adsorbed layer of I atoms on Co/Si-terminated CoSi2(110), 1.21 nm² of surface per periodic cell
functional: harmonic free energies on optB88-vdW//rev-vdW-DF2
remark: not checked against measurements; rough, and ignores reactions; a lower bound, as no denser layer was counted
coverage in equilibrium with 10 Pa of I2 at 200 °C: 7.4 per nm²
coverage in equilibrium with 10 Pa of I2 at 300 °C: 7.4 per nm²

an adlayer of atomic Br on Mo/Si-terminated tetragonal MoSi2(110), 1.25 nm² cell
functional: harmonic free energies on RPBE//rev-vdW-DF2
remark: not checked against measurements; rough, and ignores reactions
coverage in equilibrium with 10 Pa of Br2 at 200 °C: 5.6 per nm²
coverage in equilibrium with 10 Pa of Br2 at 300 °C: 5.6 per nm²
coverage in equilibrium with 10 Pa of Br2 at 400 °C: 5.6 per nm²

an adlayer of atomic Cl on Si-terminated ZrSi2(021) (axes c < a < b), 0.92 nm² cell
functional: harmonic free energies on r2SCAN+rVV10//rev-vdW-DF2
remark: not checked against measurements; rough, and ignores reactions; a lower bound, as no denser layer was counted
coverage in equilibrium with 10 Pa of Cl2 at 200 °C: 10.9 per nm²
coverage in equilibrium with 10 Pa of Cl2 at 300 °C: 10.9 per nm²
coverage in equilibrium with 10 Pa of Cl2 at 400 °C: 10.9 per nm²

N overlayer of adatoms on Si-terminated Mo5Si3(110), 1.01 nm² of surface per periodic cell
functional: harmonic free energies on r2SCAN+rVV10//rev-vdW-DF2
remark: not checked against measurements; rough, and ignores reactions; a lower bound, as no denser layer was counted
coverage in equilibrium with 10 Pa of N2 at 200 °C: 14.9 per nm²
coverage in equilibrium with 10 Pa of N2 at 300 °C: 14.9 per nm²

adsorbed layer of H atoms on Hf/N-terminated HfN(100), 1.03 nm² of surface per periodic cell
functional: harmonic free energies on r2SCAN+rVV10//rev-vdW-DF2
remark: not checked against measurements; rough, and ignores reactions
coverage in equilibrium with 10 Pa of H2 at 200 °C: 1.0 per nm²
coverage in equilibrium with 10 Pa of H2 at 300 °C: 1.0 per nm²
coverage in equilibrium with 10 Pa of H2 at 400 °C: 0.0 per nm²

PF3 adlayer on the Ni/Si-terminated NiSi(010) surface (b < a < c), 1.16 nm² of surface per periodic cell
functional: harmonic free energies on optB88-vdW//rev-vdW-DF2
remark: not checked against measurements; rough, and ignores reactions
coverage in equilibrium with 10 Pa of PF3 at 200 °C: 0.0 per nm²
coverage in equilibrium with 10 Pa of PF3 at 300 °C: 0.0 per nm²
coverage in equilibrium with 10 Pa of PF3 at 400 °C: 0.0 per nm²